* tantalum vanadium oxide TaV<sub>3</sub>O<sub>10</sub> [P1, No. 1]: r2SCAN+U shear elastic modulus 69 GPa, Young's modulus 174 GPa
* Ba4As3 [I-43d]: LDA shear elastic modulus 17 GPa, Young's modulus 44 GPa
* scandium rhodium nitride Sc<sub>2</sub>RhN [P4mm, No. 99]: PBEsol shear elastic modulus 92 GPa, Young's modulus 235 GPa
* B1 O3 Pb1 [R-3c, No. 167]: r²SCAN shear elastic modulus 37 GPa, Young's modulus 100 GPa
* titanium telluride Ti<sub>2</sub>Te [P4/nmm, No. 129]: r2SCAN+D4 shear elastic modulus 32 GPa, Young's modulus 78 GPa
* calcium carbide CaC<sub>6</sub> [P6/mmm, No. 191]: r²SCAN shear elastic modulus 93 GPa, Young's modulus 234 GPa
* beta-MoB [Cmcm]: PBEsol shear elastic modulus 206 GPa, Young's modulus 511 GPa [lab value: MoB (α, I41/amd): Young's modulus 345 GPa (298 K)]
* magnesium wolframate [Cmmm, No. 65]: r²SCAN shear elastic modulus 85 GPa, Young's modulus 217 GPa
* iron beryllium silicide FeBe<sub>2</sub>Si<sub>3</sub> [I4cm, No. 108]: r²SCAN shear elastic modulus 92 GPa, Young's modulus 227 GPa
* radium palladium sulfide Ra<sub>3</sub>Pd<sub>2</sub>S [Cmmm, No. 65]: r²SCAN shear elastic modulus 16 GPa, Young's modulus 41 GPa
* vanadium tungsten oxide VWO<sub>4</sub> [P-1, No. 2]: r2SCAN+U shear elastic modulus 94 GPa, Young's modulus 246 GPa
* germanium disulphide [Cmc2<sub>1</sub>, No. 36]: r2SCAN+rVV10 shear elastic modulus 13 GPa, Young's modulus 33 GPa [lab value: GeS2 (amorphous): shear modulus 6.06 GPa (glass, listed for glass transition range), Young's modulus 20 GPa]